Computed values

tetragonal Bi$_{2}$Cr$_{2}$Ra (space group I4/mmm), at 1.5 gigapascals by r²SCAN → DOS near E$_{F}$ (about ±0.2 eV) 0.480 states/eV per atom, largest atomic spin magnetic moment 3.962 μB
tetragonal Al$_{5}$Pt$_{4}$Ir (space group P4/mmm) by r2SCAN+rVV10 → DOS near E$_{F}$ (about ±0.2 eV) 0.353 states/eV per atom
rhombohedral CuCo (space group R$\bar{3}$m), at 2 gigapascals by PBEsol → mean atomic volume 10.8 Å³ per atom
Ho3Cr3Ga (space group Cmcm) by PBE → mean atomic volume 21.4 Å³ per atom
Al2CoCu2 (space group I4/mmm) by MACE-MPA-0 (machine-learned potential) → single-crystal elastic constant C44 111.5 GPa, Poisson's ratio from the Hill-averaged bulk and shear moduli 0.291, aggregate compressional wave velocity V$_{P}$ 6.188 km s⁻¹, speed of sound (shear waves, polycrystal) 3.361 km s⁻¹, θ$_{D}$ from elastic constants 485.1 K
tetragonal Rh$_{4}$Co (space group I4/m) by PBEsol → calculated band-gap energy 0.00 eV
orthorhombic ZrLi$_{2}$Rb$_{2}$Se$_{4}$ (space group C222) by PET-MAD-S 1.6+D3(BJ) (machine-learned potential) → mean atomic volume 29.0 Å³ per atom
orthorhombic TlSnAgS$_{3}$ (space group Cmcm), +1.6% (001) biaxial strain by r²SCAN → lattice parameter a 3.923 angstrom, b 14.36 angstrom, c-axis length 10.47 angstrom, theoretical density 5.936 g/cm³, ⟨d$_{NN}$⟩ 2.528 angstrom, shortest center-to-vertex distance in the Sn coordination polyhedron 2.620 angstrom
rhombohedral In$_{2}$O$_{6}$BrCl (space group R3m) by r²SCAN → calculated minimum vertical band gap 3.603 eV
orthorhombic Nb$_{11}$Ti (space group Cmmm) by PET-OMat-S (machine-learned potential) → mean atomic volume 18.2 Å³ per atom
FeCo3Pd3 (space group Imm2) by MACE-MPA-0 (machine-learned potential) (remark: without LO-TO splitting) → highest Γ-point phonon frequency 217 cm⁻¹
VCoGe (space group P4/nmm) by PBEsol → lattice parameter a 3.990 angstrom, c-axis length 5.322 angstrom, theoretical density 7.152 g/cm³, ⟨d$_{NN}$⟩ 2.371 angstrom, closest interatomic contact involving cobalt 2.310 angstrom
tetragonal In$_{11}$Ti$_{5}$ (space group P4mm) by PET-OMAD-S (machine-learned potential) → lowest q = 0 optical phonon frequency ν$_{opt}$ (minus sign if imaginary) 36.49 cm⁻¹
scheelite-type yttrium vanadate, -2.4% (100) biaxial strain by HSE06 → calculated minimum vertical band gap 4.394 eV, E$_{strain}$ 10.40 meV/atom, ⟨σ$_{∥}$⟩ (tension positive) -5.756 GPa [expt.: unstrained YVO4 (I41/amd): optical gap = 4.0 eV (absorption edge, approximate)]
rhombohedral SnIn$_{2}$Au$_{2}$Sb (space group R3m) by r²SCAN → mean atomic volume 24.8 Å³ per atom
WV4 (space group I4/m) by PET-OMAD-S (machine-learned potential) → mean atomic volume 13.5 Å³ per atom
tetragonal manganese mononitride (MnN) (space group I4/mmm) by BEEF-vdW → DOS near E$_{F}$ (about ±0.4 eV) 0.421 states/eV per atom, Voigt–Reuss–Hill shear modulus 117.2 GPa, modulus of elasticity (Hill average) 292.8 GPa, largest atomic spin magnetic moment 3.224 μB, Poisson's ratio from the Hill-averaged bulk and shear moduli 0.249, aggregate compressional wave velocity V$_{P}$ 7.465 km s⁻¹ [expt.: MnN (θ, tetragonally distorted rocksalt, I4/mmm): ordered moment = 3.3 μB (for Mn, 298 K, neutron powder diffraction)]
trigonal Ge$_{3}$Si$_{2}$C (space group P3m1), -3% uniaxial strain parallel to [0001] by PBEsol → mean atomic volume 17.9 Å³ per atom
rhombohedral BiHgAsSe (space group R3m), keeping the HgInAsSe lattice by r²SCAN → DOS near E$_{F}$ (about ±0.2 eV) 0.164 states/eV per atom, average Fermi velocity 3.112 10⁵ m/s
monoclinic GaAl$_{3}$In$_{6}$P$_{10}$ (space group Pm), -1.5% (100) biaxial strain by r²SCAN → mean atomic volume 23.0 Å³ per atom
trigonal IrScBaO$_{6}$ (space group P312) by PBEsol → formation energy from the elements -1.96 eV atom⁻¹
tetragonal Cu$_{3}$CS$_{4}$ (space group I$\bar{4}$2m), +0.5% uniaxial strain parallel to [001] by HSE06 → E$_{strain}$ 0.108 meV/atom, σ (uniaxial, tension positive) 0.336 GPa
NaLiNb2Se4 (space group P-3m1) by r²SCAN → lowest q = 0 optical phonon frequency ν$_{opt}$ (minus sign if imaginary) 44.17 cm⁻¹
trigonal Ge$_{2}$Bi$_{2}$S$_{5}$ (space group P$\bar{3}$m1), P$\bar{3}$m1 ordering, 14% unlike pairs by LDA (remark: doubtful: it includes the strain energy of another functional's geometry) → energy per atom referenced to the P$\bar{3}$m1-ordered phase with 29% unlike pairs 52.86 meV/atom